Ca-Ta co-doped wurtzite GaN with 25% Ca and 12.5% Ta on the cation sites, stress-free, one quasi-random Ga30Ca12Ta6N48 cell
functional: HSE06
remark: not checked against measurements
lattice constant a: 3.362 Å
lattice parameter c: 5.435 Å

molecular O₂ at an interstitial site in a-InGaZnO₄ with a reduced density of 5.53 g/cm³, at a site beside a void where it rests at charge 0 as a triplet O2 molecule, with O bonded to no metal, and O bonded to no metal
functional: HSE06
remark: a learned potential made the glass; not checked against measurements, and a related check on crystals missed; one site in one model
transition level (0/2−) below Ec: 0.00 eV
acceptor level (0/−) below Ec: 0.18 eV
double acceptor level (−/2−) below Ec: -0.18 eV

free-standing HfO₂ slab (parent phase: tetragonal P42/nmc, orientation: (101), cation layers: 5), indexed on a 3.6 × 3.6 × 5.2 Å cell, with 4 HF taken up on each face per 45 Å² cell
functional: LDA on r2SCAN+rVV10 geometries
remark: not checked against measurements; it may have no barrier to the lower form; sensitive to the arrangement of H; only metastable
absolute vacuum-level difference between the two surfaces: 0.05 eV

silicon-I, calcium interstitial, charge +1, spin 1/2, about C3v symmetry, nucleus: Si with 4 Si at 2.34 to 2.49 Å and 1 Ca at 2.81 Å, 2.81 Å from the atom with the most spin, mean of 3 alike
functional: r2SCAN on HSE06 geometries
remark: probably depends on the cell's size; the isotropic part lacks core polarization
isotropic ²⁹Si hyperfine parameter A_iso: 2.24 MHz
anisotropic part b of the silicon-29 hyperfine interaction (where A∥ = a + 2b): -1.33 MHz

Cu_W substitutional defect at the (114) symmetric [11̄0]-tilt grain boundary in C11b WSi₂, most stable site, one solute atom per 0.82 nm²
functional: r2SCAN
shortest Cu–Si interatomic distance involving the solute: 2.40 Å
shortest Cu–W interatomic distance involving the solute: 2.96 Å
Q_Bader(Cu solute): -0.14 e
Voronoi polyhedral volume of the Cu solute atom: 13.9 Å³

amorphous Ga2O3, O atom (bonded to 3 Ga; 3.74 Å from the defect) at an O vacancy holding one H (charge -1; as H on metal; the missing O was bonded to 3 Ga; nearest metals Ga at 1.6 Å, Ga at 1.9 Å, Ga at 2.4 Å, Ga at 3.2 Å and Ga at 3.5 Å)
functional: r2SCAN
remark: such values missed their lab check; a learned potential made the glass; metals trap two of the electrons, and in HSE06 such forms are almost never as stable as charge +1; the sign means little, as η is near 1
¹⁷O C_Q: -4.93 MHz
asymmetry parameter of the nuclear quadrupole interaction: 0.90

amorphous Si₃N₄, surface groups: 4.3 NH₂/nm² + 4.3 NH/nm², Co(CO)3(NO) adsorbed, 1.16 nm² cell
functional: r2SCAN+rVV10
remark: one patch of a glass that a learned potential made; the reference surface relaxed to a lower form; the slab has a lower form
nearest-neighbor distance from the molecule's O to surface H: 2.46 Å
Bader net charge of the adsorbate: -0.03 e

non-crystalline Si₄O₅N₂, one Kr atom, at one cell's lowest site, centred 2.68 Å from the nearest atom of the undisturbed glass, closest contact Kr to O 2.88 Å
functional: rev-vdW-DF2 on r2SCAN+rVV10 geometries
remark: not checked against measurements; a learned potential made the glass
E(host + dissolved gas) − E(host) − E(free gas): 0.23 eV

a-SiO₂ with 4.1 F atoms/nm², etch step (*O)SiF3 + HF(g) + HF(g) → *OH + HF(g) + SiF4(g) (HF breaking the last Si-O back bond, with a second HF as the proton's relay; once the site has reacted with 1 HF), at the Si that starts bonded to F at 1.56, F at 1.57, F at 1.57 and O at 1.61 Å, whose 1.61 Å bond breaks, 1.45 nm² cell
functional: r2SCAN+rVV10
remark: this method missed its lab check on barriers; one patch of a glass that a learned potential made; one site of one small amorphous model; the surface is metastable, as it has a lower form
E_act (adsorbed reactants → TS): 0.77 eV
transition-state energy relative to the separated reactants: -0.08 eV
ΔE‡_rev (adsorbed products → TS): 0.92 eV
ΔE_overall (maximum of later-state minus earlier-state energy, incl. desorption): 0.80 eV

titanium disilicide (space group Fddd), boron diffusing interstitially, with a the shortest axis and c the longest, in the fastest direction, along [010]
functional: PBEsol + harmonic transition-state theory on rescaled r2SCAN geometries and vibrations
remark: not checked against measurements
log₁₀ D (D in m²/s) at 100 °C: -29.7
log₁₀ D (D in m²/s) at 400 °C: -19.1
log₁₀ D (D in m²/s) at 800 °C: -14.2
diffusion activation energy Q (from the slope of the Arrhenius plot at 400 °C): 1.77 eV
log₁₀[D₀/(m² s⁻¹)] at 400 °C: -5.8

ZB indium arsenide, lithium dopant on an indium site, charge -2, no free-carrier scattering, 1e20 defects/cm³
functional: HSE06 (partly with r2SCAN force constants) + T-matrix and Boltzmann transport
remark: the same calculation in r2SCAN missed its lab check on dopants that give free carriers; the defect's scattering is probably a little low; the change in the bonds probably reaches beyond the atoms calculated
lattice thermal conductivity κL at 300 K for a boundary mean free path of 20 nm: 2.58 W/m-K
lattice thermal conductivity κL at 300 K for a boundary mean free path of 100 nm: 4.81 W/m-K
lattice thermal conductivity κL at 300 K for a boundary mean free path of 1000 nm: 8.82 W/m-K

adsorption structure of HBr on bare, non-hydroxylated m-ZrO₂(1̄11), coverage 0.75 per nm², reacted: split into Br (on Zr) and H (on O), 1 Br-H bond opened
functional: r2SCAN+rVV10
remark: not checked against measurements; other products may be lower
reactive adsorption energy E_ads vs. gas-phase adsorbate (more negative = stronger binding): -2.24 eV

rutile TiO₂ with 1 Ti replaced by Mg and 1 oxygen vacancy in a supercell of 8 formula units, lowest arrangement found, (110) film at +2% biaxial strain, space group P1, the ideal rutile cell's axes a ≤ b
functional: r2SCAN+rVV10
remark: not checked against measurements; for one orientation of the dopants
a: 4.611 Å
lattice parameter b: 4.624 Å
c: 3.042 Å
formula-unit volume: 32.43 Å³
maximum deviation of the cell angles from 90°: 0.3 °

nitrogen incorporated in place of oxygen in an amorphous Ga-Zn-O network (Ga-to-Zn ratio of 5 to 1), at an O site originally bonded to Ga at 1.90 Å, Ga at 1.92 Å, Zn at 2.01 Å, Zn at 2.12 Å
functional: HSE06 (relaxed in HSE06)
remark: a learned potential made the glass; not checked against measurements, and a related check on crystals missed; the RPA puts such levels lower in energy; one site in one model
transition level (+/−) below Ec: 1.57 eV

4H-SiC (space group P63mc), Ti on Si's site, 4H polytype, quasi-cubic (k) Si site, neutral
functional: PBEsol (partly with r2SCAN force constants) + T-matrix
remark: not checked against measurements; from a small supercell, whose images affect the defect strongly
resonance frequency for phonon scattering: 5.9 THz

SiH3Cl adsorbed on bare NiSi(010), in the setting Pnma, whose b is the shortest axis, coverage 0.89 per nm², reacted: split into SiH3 (on Ni and Si) and Cl (on Si), 1 Si-Cl bond opened
functional: RPBE
remark: not checked against measurements; the thin slab distorts; the surface is metastable, as it has a lower form; other products may be lower
reactive adsorption energy E_ads vs. gas-phase adsorbate (more negative = stronger binding): -0.89 eV

amorphous In-Ga-Zn-O (In:Ga:Zn = 1:1:2), Ga atom (bonded to 4 O and 1 H; to 4 O without the defect; 1.73 Å from the defect) at an O vacancy holding one H (charge -1; as H on metal; the missing O was bonded to 1 In, 1 Ga and 2 Zn; nearest metals Zn at 2.1 Å, In at 2.3 Å, Zn at 2.3 Å, Ga at 2.5 Å and Ga at 3.4 Å)
functional: r2SCAN
remark: such values missed their lab check; a learned potential made the glass; metals trap two of the electrons, and in HSE06 such forms are almost never as stable as charge +1; includes a lasting rearrangement of the glass
quadrupole interaction constant C_Q of the ⁷¹Ga nucleus: 22.8 MHz
asymmetry parameter of the nuclear quadrupole interaction: 0.88

tetragonal SrTiO3 (space group I4/mcm), Mg on Ti's site, charge -1, spin 1/2, about C1 symmetry, nucleus: O with 2 Ti at 1.98 to 2.11 Å and 3 Sr at 2.68 to 2.79 Å, 2.38 Å from the atom with the most spin
functional: r2SCAN on HSE06 geometries
remark: this charge is never the stable one; some of the distortion may be the host's own
electric quadrupole interaction constant eQV_zz/h of O-17: -6.50 MHz
local spin population from Voronoi analysis: 0.399 electrons

reaction Ir(C2H4)2Cp(g) + 49/2 H2O2(g) → Ir(s) + 9 CO2(g) + 31 H2O(g)
functional: ωB97M(2) with measured sublimation enthalpies
remark: the same calculation in ωB97M-V missed its lab check
ΔrH(298 K): -81.73 eV

ScCl3 adsorbed on Al/Sc-terminated Al3Sc(111) precovered with 16.4 Al per nm², 1.16 nm² cell
functional: rev-vdW-DF2
remark: the surface itself rearranges
closest Sc(ads)–Al(surf) contact: 2.88 Å
closest Cl(ads)–Al(surf) contact: 2.31 Å
longest Sc–Cl bond in the adsorbed species: 2.55 Å

an isolated pair of neutral Li and W atoms, lowest electronic state found, relative to the separate atoms
functional: scalar-relativistic PBE0
remark: not checked against measurements; lacks spin-orbit coupling, which matters here
interaction potential at an internuclear distance of 0.7 Å: 123.0 eV
interaction potential at an internuclear distance of 0.8 Å: 75.81 eV
interaction potential at an internuclear distance of 0.9 Å: 47.35 eV
interaction potential at an internuclear distance of 1 Å: 29.84 eV
interaction potential at an internuclear distance of 1.1 Å: 19.10 eV
interaction potential at an internuclear distance of 1.2 Å: 12.58 eV

hydrogenated amorphous carbon with 36 atomic percent hydrogen (simulated as C₉₆H₅₄), one N2 molecule
functional: rev-vdW-DF2 on r2SCAN+rVV10 geometries
remark: not checked against measurements; the glass is a bond-switching model; for the intact gas, which may also react with the glass
gas permeation barrier, taken as the maximum insertion energy along the easiest path through the glass with respect to the free gas (median of 5 supercells): 1.87 eV
activation energy for diffusion, from the most stable site to the top of the easiest path through the glass (median of 5 cells): 1.80 eV

surface reaction MoO₂Br₂_ad → MoO₂Br_ad + Br_ad on Si-terminated MoSi₂(112) (tetragonal phase) in the presence of 12.1 coadsorbed O per nm², 1.24 nm² cell
functional: RPBE//rev-vdW-DF2
remark: the layer has a lower arrangement that the search missed; the surface itself rearranges; the layer rearranges into a higher form than its reference, and a lower one may exist; may include a further rebuilding of the surface; it binds differently on the clean surface
ETS(covered) − ETS(clean), both relative to the gas phase: 3.78 eV

AlN(0001) with every outermost Al atom capped by NH₂ or NH₃ in a 3:1 ratio, after MoOCl₄ reacts at N-H* to give N-MoOCl₃* and HCl, reaction MoOCl3* + H2 → MoHOCl2* + HCl, 1.00 nm² cell, gas at 10 Pa
functional: transition-state theory on r2SCAN+rVV10
remark: not checked against measurements; the polar slab has an unscreened field; the precursor's own reaction is doubtful; the reference surface relaxed to a lower form
base-10 logarithm of the product desorption rate constant in s⁻¹ at 250 °C: 10.1
log10 γ (γ = reaction probability per collision) at 250 °C: -13.0